With r2SCAN, we obtain for Tc3Al2Si4 [C2] a net magnetization of 0.00 Bohr magnetons per atom.
With r2SCAN, we obtain for Ruddlesden-Popper Ba2SnO4 [I4/mmm] a m_h* along the heaviest direction of 2.66 m_0, a VB1–VB2 splitting at the VBM of 0.73 eV, a smallest vertical gap to the next band up among states near the conduction band edge of 1.11 eV, a closest approach in energy of the top valence band to the next lower band around the VBM of 0.15 eV, an abs(E_c↑ − E_c↓) of 0.00 eV and a depth of the highest opposite-spin valence state below the valence band maximum of 0.00 eV.